{"formula": "monoclinic PbLi2GeTe2SSe", "sg": "Cm, monoclinic", "xc": "optPBE-vdW", "heat of formation [eV/atom]": -0.67}
{"formula": "CdMn2TiO6", "sg": "R3", "case": "on the lattice of CdMn2SnO6", "xc": "N12-SX", "magnetization M [μB/atom]": 0.80}
{"formula": "tetragonal BeSe (beryllium selenide)", "sg": "P4/nmm, tetragonal", "case": "uniaxial [100] strain of -0.5%", "xc": "HISS", "calculated E_g (direct) [eV]": 3.914, "observed": "unstrained BeSe (zincblende, F-43m): smallest direct gap = 5.5 eV (direct gap at zone centre)"}
{"formula": "orthorhombic Y4AsBi3", "sg": "Cmmm, orthorhombic", "xc": "PET-MAD-S 1.6 (machine-learned potential)", "Θ_D (elastic) [K]": 225.9}